Simulation summary

gallium aluminum arsenide (Ga<sub>2</sub>Al<sub>3</sub>As<sub>5</sub>) (I-4m2, tetragonal) by PBEsol => lowest zone-center optical phonon frequency (negative if imaginary) 64.07 cm^-1
strontium iridium arsenide (SrIr<sub>2</sub>As<sub>2</sub>) (I4/mmm, tetragonal) by rev-vdW-DF2 => lowest zone-center optical phonon frequency (negative if imaginary) 86.34 cm^-1